According to PBE+D3(BJ), VWS3Te (P3m1) (on the lattice of TaWS3Te) has a DOS within ~0.2 eV of E_F of 0.394 states/eV per atom, a spin polarisation near the Fermi level of -56.19 % and a largest single-site spin moment (m_max) of 0.688 Bohr magnetons.

At the WC level, rock-salt lanthanum monosulphide shows a DOS within ~0.2 eV of E_F of 0.554 states/eV per atom and an avg. Fermi velocity v_F of 7.136 10⁵ m/s.

According to PBE, FeCoSi (P-3m1) (+2.4% biaxial strain in the (0001) plane, other dimensions held) (remark: doubtful) has a DOS within ~0.2 eV of E_F of 0.434 states/eV per atom, a spin polarisation near the Fermi level of 20.43 % and an energy relative to the unstrained structure of 18.72 meV atom⁻¹.

According to PBE, ZrVTi2Si4 (Pmm2) has a DOS within ~0.2 eV of E_F of 0.574 states/eV per atom.

According to LDA, W3Ta2 (Fmmm) has a DOS within ~0.2 eV of E_F of 0.581 states/eV per atom.

At the PBE level, WRu2Al (Fm-3m) (on the lattice of WFe2Al) shows a DOS within ~0.2 eV of E_F of 0.796 states/eV per atom and an avg. Fermi velocity v_F of 3.063 10⁵ m/s.

According to WC, W2Mo5 (C2/m) (-1.5% uniaxial strain along [001], other dimensions held) has a DOS within ~0.2 eV of E_F of 0.564 states/eV per atom, an energy relative to the unstrained structure of 5.266 meV atom⁻¹ and a uniaxial stress σ (positive in tension) of -7.463 GPa.

At the PBEsol level, TiCoCuAl (Pmmm) shows a DOS within ~0.2 eV of E_F of 0.780 states/eV per atom and an avg. Fermi velocity v_F of 3.282 10⁵ m/s.